1. C7H5NO5 (No. 2), +1.6% biaxial strain in the (100) plane, other dimensions held: HSE06+D3 avg. NN distance rNN 1.151 Å, shortest center-to-vertex distance in the C coordination polyhedron 1.079 Å, longest C bond length in the first coordination shell 1.466 Å
2. Lu3O8 (P-62m), on the lattice of U3O8: GGA-PBEsol avg. NN distance rNN 2.153 Å, mean Lu-site bond distance (CN = 6) 2.167 Å
3. Ru3Ir (No. 156), -3.6% biaxial strain in the (0001) plane, other dimensions held: GGA-PBEsol avg. NN distance rNN 2.586 Å, shortest center-to-vertex distance in the Ru coordination polyhedron 2.564 Å, longest Ru bond length in the first coordination shell 2.650 Å
4. NiPtSe2 (No. 58), on the lattice of NiPdSe2: GGA-PBEsol avg. NN distance rNN 2.473 Å, mean Pt-site bond distance (CN = 8) 2.615 Å
5. MoReS4, atomically thin sheet, +1.5% biaxial strain in its plane: r2SCAN meta-GGA avg. NN distance rNN 2.385 Å, thickness between the outermost atoms 3.105 Å, shortest center-to-vertex distance in the S coordination polyhedron 2.372 Å, longest S bond length in the first coordination shell 2.459 Å
6. Au3AgSn3 (No. 8), +1% biaxial strain in the (100) plane, other dimensions held: r2SCAN meta-GGA avg. NN distance rNN 2.798 Å, shortest center-to-vertex distance in the Sn coordination polyhedron 2.734 Å, longest Sn bond length in the first coordination shell 3.270 Å
7. TiNiAl (No. 194), on the lattice of TiPdAl: GGA-PBEsol avg. NN distance rNN 2.583 Å, mean Ni-site bond distance (CN = 11) 2.747 Å
8. HfWS3Se (No. 160), on the lattice of TiWS3Se: r²SCAN+D3(BJ) avg. NN distance rNN 2.470 Å, mean Hf-site bond distance (CN = 6) 2.488 Å
9. SrPbHf2O6 (No. 44), +1.5% biaxial strain in the (100) plane, other dimensions held: HSE06 hybrid DFT avg. NN distance rNN 2.173 Å, shortest center-to-vertex distance in the O coordination polyhedron 2.069 Å, longest O bond length in the first coordination shell 2.108 Å
10. L12 Pt3Sn (Pm-3m), +2% uniaxial strain along [111], other dimensions held: r2SCAN meta-GGA avg. NN distance rNN 2.846 Å, shortest center-to-vertex distance in the Pt coordination polyhedron 2.846 Å, longest Pt bond length in the first coordination shell 2.884 Å
11. NiPdPb2O8 (No. 44), on the lattice of NiPdSn2O8: r2SCAN meta-GGA avg. NN distance rNN 1.898 Å, mean Pb-site bond distance (CN = 6) 2.083 Å
12. MnPt6In (No. 123), +1.8% shear strain between [110] and [001]: r2SCAN meta-GGA avg. NN distance rNN 2.759 Å, shortest center-to-vertex distance in the Pt coordination polyhedron 2.743 Å, longest Pt bond length in the first coordination shell 2.876 Å
13. Cr7Ga3 (No. 12), +4.5% uniaxial strain along [010], other dimensions held: GGA-PBEsol (remark: doubtful) avg. NN distance rNN 2.458 Å, shortest center-to-vertex distance in the Cr coordination polyhedron 2.389 Å, longest Cr bond length in the first coordination shell 3.116 Å
14. CaLaPd2As2 (No. 164), -2.25% biaxial strain in the (0001) plane, other dimensions held: r2SCAN meta-GGA avg. NN distance rNN 2.672 Å, shortest center-to-vertex distance in the Ca coordination polyhedron 3.119 Å, longest Ca bond length in the first coordination shell 3.182 Å
15. Zr5Si2C3 (R-3m), on the lattice of Zr5Ga2C3: r2SCAN meta-GGA avg. NN distance rNN 2.442 Å, mean Si-site bond distance (CN = 12) 3.140 Å
16. La4NiO8 (No. 65), +4.5% shear strain between [010] and [001]: r2SCAN meta-GGA avg. NN distance rNN 2.080 Å, shortest center-to-vertex distance in the Ni coordination polyhedron 1.828 Å, longest Ni bond length in the first coordination shell 1.999 Å
17. D022 VPt3 (I4/mmm), +1.5% biaxial strain in the (100) plane, other dimensions held: r2SCAN meta-GGA avg. NN distance rNN 2.753 Å, shortest center-to-vertex distance in the Pt coordination polyhedron 2.753 Å, longest Pt bond length in the first coordination shell 2.812 Å
18. RhGa2 (No. 225), on the lattice of RhSn2: r2SCAN meta-GGA avg. NN distance rNN 2.750 Å, mean Ga-site bond distance (CN = 4) 2.750 Å
19. Nb3PdO8 (No. 8), on the lattice of Nb3NiO8: r2SCAN meta-GGA avg. NN distance rNN 1.909 Å, mean Pd-site bond distance (CN = 6) 2.211 Å
20. AgZnSeH (No. 166), on the lattice of NaZnSeH: HSE06 hybrid DFT avg. NN distance rNN 2.146 Å, mean Ag-site bond distance (CN = 6) 2.720 Å
21. Ga3AlSe3S (No. 156), +1.5% biaxial strain in the (0001) plane, other dimensions held: HSE06+D3 avg. NN distance rNN 2.437 Å, shortest center-to-vertex distance in the Ga coordination polyhedron 2.384 Å, longest Ga bond length in the first coordination shell 2.504 Å
22. CuBiS2 (No. 122), on the lattice of CuInS2: r2SCAN meta-GGA avg. NN distance rNN 2.307 Å, mean Bi-site bond distance (CN = 4) 2.639 Å
23. InGa3Al2As2Sb4 (No. 1), +2% uniaxial strain along [010], other dimensions held: HSE06 hybrid DFT avg. NN distance rNN 2.562 Å, shortest center-to-vertex distance in the Ga coordination polyhedron 2.484 Å, longest Ga bond length in the first coordination shell 2.716 Å
24. Sr4CuAg3Zn2 (No. 8), +2% biaxial strain in the (001) plane, other dimensions held: r2SCAN meta-GGA avg. NN distance rNN 2.863 Å, shortest center-to-vertex distance in the Sr coordination polyhedron 3.278 Å, longest Sr bond length in the first coordination shell 4.076 Å
25. Hf2ZrCr3N6 (No. 189), on the lattice of Hf2ZrMo3N6: r2SCAN meta-GGA avg. NN distance rNN 2.180 Å, mean Cr-site bond distance (CN = 6) 2.122 Å
26. Ni3Fe (I4/mmm), on the lattice of Ni3Sn: GGA-PBEsol avg. NN distance rNN 2.578 Å, mean Fe-site bond distance (CN = 12) 2.603 Å
27. Ca2Sc3GaB4O14 (No. 146), on the lattice of Ca2Al3GaB4O14: r2SCAN meta-GGA avg. NN distance rNN 1.536 Å, mean Sc-site bond distance (CN = 4) 1.942 Å
28. TeO3 (R-3c), +4.5% shear strain between [1-100] and [11-20]: HSE06 hybrid DFT avg. NN distance rNN 1.899 Å, shortest center-to-vertex distance in the O coordination polyhedron 1.888 Å, longest O bond length in the first coordination shell 1.923 Å
29. Au7Ni2 (No. 162), -1.5% uniaxial strain along [1-100], other dimensions held: r2SCAN meta-GGA avg. NN distance rNN 2.716 Å, shortest center-to-vertex distance in the Ni coordination polyhedron 2.707 Å, longest Ni bond length in the first coordination shell 2.859 Å
30. ZrAuAl (No. 74), on the lattice of ZrCuAl: GGA-PBEsol avg. NN distance rNN 2.686 Å, mean Au-site bond distance (CN = 6) 2.553 Å
31. Mg2HfPb (P4/mmm), +2.25% shear strain between [100] and [001]: r2SCAN meta-GGA avg. NN distance rNN 3.106 Å, shortest center-to-vertex distance in the Mg coordination polyhedron 3.106 Å, longest Mg bond length in the first coordination shell 3.179 Å
32. ScAgLi2 (No. 225): GGA-PBEsol (remark: doubtful) avg. NN distance rNN 2.792 Å